| crystal | case | theory | remark | result |
|---|---|---|---|---|
| aqueous scission of the gallium–nitrogen bond in GaF$_2$(H$_2$O)-NHGa(OH)$_2$(H$_2$O) (a molecular model for GaN) by HF in the presence of H$_3$O⁺ | 3 further explicit waters, etchant at 1 mol/L, its parts already together, a path on which the metal first binds the new group | ωB97M-V/SMD//B3LYP-D4 | this method missed its lab check; the change with temperature is unreliable; the metal has fewer neighbors than in many solids, so may react far more easily than its film; the metal may hold too few waters; ωB97M-V's barriers on metals are below measured ones; forms with a further bridge, which can be much lower, were left out | ΔG‡ at 80 °C (maximum rise in G from the reactants or any prior minimum) 60.4 kJ/mol; log10 of the Eyring rate constant per bond (s⁻¹) at 80 °C and 1 M preassociated etchant 3.9 |
| amorphous In-Ga-Zn-O (In:Ga:Zn = 1:1:2) | Zn atom (neighbours O at 1.97, 1.99 and 2.00 Å; H at 1.58 Å; nearest metal Zn at 2.91 Å; 1.58 Å from the defect) at an O vacancy holding one H (charge -1; as H on metal; the missing O was bonded to 1 In, 1 Ga and 2 Zn; nearest metals In at 1.7 Å, Zn at 2.1 Å, Zn at 2.2 Å, Ga at 2.6 Å and Ga at 3.5 Å) | DFT-r2SCAN | not checked against measurements; a learned potential made the glass; metals trap two of the electrons, and in HSE06 such forms are almost never as stable as charge +1; without the cell's charged background, about 0.2 eV higher per unit of positive charge; with the core hole its sign may differ | initial-state contribution to the Zn 1s binding energy shift from the average over Zn atoms in the defect-free film 0.85 eV; initial-state Zn 1s core-level binding energy shift relative to the same atom in the defect-free structure 0.64 eV |
| the product complex of the gas-phase oxygen transfer Ir(hfac)(CO)2 + N2O → IrO(hfac)(CO)2 + N2 | singlet; hfac: hexafluoroacetylacetonate | ωB97X-D3(BJ) | spin-contaminated | N–O distance (bond broken in the reaction) 3.32 Å; MBO(N–O) for the bond broken during the reaction 0.00; d(Ir–O) for the bond formed by the reaction 1.96 Å; Mayer bond index of the Ir-O bond that the reaction creates 1.01 |
| GaF$_3$(01$\bar{1}$2) + 1 GaF$_3$ unit | reaction Ga(NMe2)* + 2 F* → GaF2(NMe2)(g) at the added Ga atom (originally bonded to 6 F), 2.01 nm² cell | RPBE//r2SCAN+rVV10 | not checked against measurements; a state may be metastable | desorption energy of the volatile etch product 1.03 eV |